First-principles data

Crystal	Case	Method	Remark	Reaction energy (from the separated reactants to the adsorbed products) [eV]
clean W(110)	reaction RuCp2 → Ru(C5H5)* + C5H5* (RuCp2 = bis(cyclopentadienyl)ruthenium), 1.13 nm² of surface per supercell	RPBE//r2SCAN+rVV10	not checked against measurements	-2.34
clean Ru(0001)	reaction MoCl5 → MoCl4* + Cl* at a full inhibitor layer of butanal (bound by butanal → C4H7O* + ½ H2; 3.8 per nm²), less one molecule per cell,, 1.57 nm² of surface per supercell	rev-vdW-DF2//r2SCAN+rVV10	not checked against measurements; the inhibitors move aside, over an unknown barrier	-3.57